Simulation summary

When a freestanding ZrO2 membrane with (010) faces and 6 cation layers, derived from the monoclinic P21/c polymorph (O → 2 F substitution, 2 per 27 Å² on each side) is calculated with r2SCAN+rVV10 (remark: not checked against measurements), the average nearest-neighbour bond length in cation plane 1 counted inwards from the surface (mean of upper and lower faces) is 2.093 angstrom, the average nearest-neighbour bond length in cation plane 2 counted inwards from the surface (mean of upper and lower faces) is 2.143 angstrom and the average nearest-neighbour bond length in cation plane 3 counted inwards from the surface (mean of upper and lower faces) is 2.142 angstrom.
We ran r2SCAN+rVV10 on an isolated slab with 4 metal-atom layers built from bulk P42/nmc Hf0.5Zr0.5O2 in the (110) orientation (orientation referred to a 3.6 Å × 3.6 Å × 5.2 Å cell, cation planes alternately Hf and Zr, 2 surface O per 26 Å² on each face replaced with 2 F apiece) (remark: not checked against measurements; the film left that phase as it relaxed, and what it became depends on the search) and found that its average nearest-neighbour bond length in cation plane 1 counted inwards from the surface (mean of upper and lower faces) is 2.082 angstrom and its average nearest-neighbour bond length in cation plane 2 counted inwards from the surface (mean of upper and lower faces) is 2.117 angstrom.